First-principles data

compound, space group, method, largest thickness-shear coupling k² [%], "highest e31,f under substrate clamping [C/m²]", "(e31,f²/ε)_max [GPa]"
Bi3InSe6, "R3m, #160", r2SCAN+rVV10 and r2SCAN, 19.7, 2.24, 8.1
BeTe2Zn, "Pmn2_1, #31", r2SCAN+rVV10 and r2SCAN, 0.2, 0.09, 0.1